Simulation summary

When a Ga atom (bonded to 4 O; 2.25 Å from the defect) at an O vacancy (charge +2; the missing O was bonded to 3 Ga; nearest metals Ga at 2.3 Å, Ga at 2.3 Å, Ga at 2.9 Å, Ga at 3.0 Å and Zn at 3.3 Å) in amorphous Ga-Zn oxide (Ga:Zn = 5:1) is calculated with r2SCAN (remark: such values missed their lab check; a learned potential made the glass; includes a lasting rearrangement of the glass), the quadrupole coupling C_Q of ⁷¹Ga is 35.3 MHz and the field-gradient asymmetry η is 0.23. When a Ga atom (bonded to 5 O; 2.72 Å from the defect) at interstitial H (charge -1; as H on metal; nearest metals In at 1.8 Å, Ga at 2.2 Å, Ga at 2.5 Å, Ga at 2.7 Å and In at 2.8 Å) in amorphous In-Ga-Zn-O (In:Ga:Zn = 1:4:1) is calculated with LAK on r²SCAN geometries (remark: such values missed their lab check; a learned potential made the glass; usually not the lowest form at this charge; includes a lasting rearrangement of the glass), the quadrupole coupling C_Q of ⁷¹Ga is -8.7 MHz.